DFT results

Calculations on tetragonal Ag5Cl4Br (I4/mmm) with PBE yield an average electron effective mass of 0.26 m_e.